Ti2CO [R3m] | DFT (r2SCAN) | ΔHf: -1.9 eV atom⁻¹
As₂OSeS [P1], (010)-plane biaxial strain: -1.6% | DFT (LDA) (remark: doubtful: it relaxed to a cell whose proportions differ from the given one's by over 8%) | atomic volume: 18 Å³/atom
Hf5Au [Cmmm] | hybrid DFT (HSE06) | atomic volume: 21 Å³/atom
BaSr2CaPt [P4/mmm] | DFT-PBEsol (remark: doubtful) | in-plane Drude plasma frequency: 2.526 eV | ωp ∥ c: 2.928 eV | ρλ perpendicular to the c-axis: 33.22 10⁻¹⁶ Ω m² | ρλ along the c-axis: 24.87 10⁻¹⁶ Ω m²
Zn₃CdS₄ [Amm2] | DFT (r2SCAN) | atomic volume: 21 Å³/atom
Cu₂SrO₂ [I4₁/amd], +2% [001] uniaxial strain | rigid-ion Morse (force field) (remark: doubtful: it relaxed to a cell whose proportions differ from the given one's by over 8%) | atomic volume: 14 Å³/atom
Mg₂Cd₂SeS₃ [C2] | PET-MAD-S 1.6 (machine-learned potential) | atomic volume: 25 Å³/atom
Cd5ZnSeS3Te2 [Cm], -2% biaxial strain in the (010) plane | hybrid DFT (HSE06) | lattice parameter a: 15.55 angstrom | lattice parameter b: 4.394 angstrom | lattice parameter c: 10.03 angstrom | density: 5.309 g/cm3 | mean nearest-neighbour (NN) spacing: 2.531 angstrom | shortest Cd–neighbor distance in the first coordination shell: 2.523 angstrom
InPdCuLa [R3m] | DFT (r2SCAN) | atomic volume: 22 Å³/atom
Zr₄S₅Te₃ [P3m1] | PET-OMat-S (machine-learned potential) (remark: doubtful: it includes the strain energy of another functional's geometry) | ΔHf: -1.3 eV atom⁻¹
SnGe₃ [Cm] | DFT (r2SCAN) | density of states within about 0.4 eV of the Fermi energy: 0.036 states/eV per atom | maximum zone-centre phonon frequency ω_max of the modelled cell: 277.1 cm⁻¹
Cu2MgGeTe4 [I-4] | mBEEF | atomic volume: 28 Å³/atom
Ga₄InP₂As₃ [R3m], (0001)-plane biaxial strain: -2.4% | DFT (r2SCAN) | computed energy band gap: 1.1 eV
Hf₂NaN₃ [P3̄m1] | DFT (r2SCAN) | atomic volume: 12 Å³/atom
ZnMgGeO₄ [Cmc2₁] | DFT (r2SCAN) | density: 5.641 g/cm3 | mean nearest-neighbour (NN) spacing: 1.933 angstrom | lattice parameter a: 2.860 angstrom | lattice parameter b: 9.615 angstrom | lattice parameter c: 9.691 angstrom | mean Mg–neighbor distance (4 nearest neighbors): 2.064 angstrom
delafossite InAgO₂ [R3̄m], -3% [112̄0] uniaxial strain | DFT-PBEsol | min. optical phonon freq. at Γ (imag. as negative): 81.76 cm⁻¹